First-principles data

A C atom (in C5H2F5O2; bonded to 3 F and C) of reacted hexafluoroacetylacetone (enol) (split into C5H2F5O2 (on Al and N) and F (on Al)) on pristine AlN (101̄0) facet (θ = 1.08 nm⁻²) was studied in r²SCAN ΔSCF on r²SCAN+rVV10 geometries (remark: not checked against measurements; other products may be lower), where its initial-state part of the C 1s shift (relative to C bonded to 3 F and C in gaseous Hhfac, 1.34, 1.34, 1.34 and 1.52 Å from its heavy neighbours) equals -0.02 eV. Within r²SCAN ΔSCF on r²SCAN+rVV10 geometries, a C atom (bonded to O and Co, and to N of the surface; one of 2 alike) of intact adsorbed CoCp(CO)2 on beta-Si₃N₄ (0001) (clean surface) (θ = 0.67 nm⁻²) (remark: not checked against measurements; the surface is metastable, as it has a lower form) is found to have an initial-state part of the C 1s shift (relative to C bonded to O and Co in gaseous CoCp(CO)2) of 1.67 eV. A C atom (in CHO2; bonded to H and 2 O) of reacted HCOOH (split into CHO2 (on Zn) and H (on O)) on ZnO(101̄0) (wurtzite, clean surface) (θ = 0.75 nm⁻²) was studied in r²SCAN ΔSCF on r²SCAN+rVV10 geometries (remark: not checked against measurements; other products may be lower), where its ΔBE_i(C 1s) vs. gas-phase HCOOH, C bonded to H and 2 O equals 0.05 eV. Within r²SCAN ΔSCF, C on O's site next to Ti on Ga's site in β-Ga2O3 (space group C2/m) (charge +1, on the O site with 3 Ga at 1.84 to 1.94 Å and the Ga site with 6 O at 1.94 to 2.07 Å, atom: C with 1 O at 1.56 Å, 2 Ga at 1.96 to 1.97 Å and 1 Ti at 2.04 Å, part of the defect) (remark: such values missed their lab check) is found to have an initial-state C 1s binding-energy shift with respect to the C interstitial with charge +4 of -6.99 eV. A C atom (in C6H18SbSi2Sn; bonded to 3 H and Si; one of 6 alike) of the adsorbed product of the step O-SnCl* + Sb(SiMe3)3 → O-Sn(Sb(SiMe3)2)* + SiMe3Cl (earlier: SnCl2 binds at O-H and loses Cl as HCl) on hydroxylated α-cristobalite SiO₂(101) (single silanols, 4.9 OH/nm²) (θ = 0.61 nm⁻²) was studied in r²SCAN ΔSCF on r²SCAN+rVV10 geometries (remark: not checked against measurements; the product may have lower forms), where its initial-state part of the C 1s shift (relative to C bonded to 3 H and Si in gaseous Sb(SiMe3)3) equals 0.33 eV. A C atom (in C2F3O2; bonded to 3 F and C) of the adsorbed product of the step OH* + CF3COOH → O2CCF3* + H2O on hydroxylated cubic bixbyite Y₂O₃(111) (3.1 bridging OH/nm²) (θ = 0.52 nm⁻²) was studied in r²SCAN ΔSCF on r²SCAN+rVV10 geometries (remark: not checked against measurements; the product may have lower forms), where its C 1s BE shift due to initial-state effects (ref. C bound to 3 F and C in CF₃COOH vapour) equals -0.55 eV.